- Tl2Tm2PaS6 (space group C2/m): r2SCAN+rVV10 Pa site magnetic moment without 4f moments 0.90 μB
- hexagonal Nd<sub>4</sub>FeOS<sub>6</sub> (space group P6<sub>3</sub>mc, no. 186): r2SCAN meta-GGA Fe site magnetic moment without 4f moments 3.40 μB
- cubic Pr<sub>3</sub>Tl (space group Pm-3m, no. 221): r2SCAN meta-GGA Pr site magnetic moment without 4f moments 0.25 μB
- BaPrMn2O6 (space group P4/mmm): r2SCAN+U Mn site magnetic moment without 4f moments 3.13 μB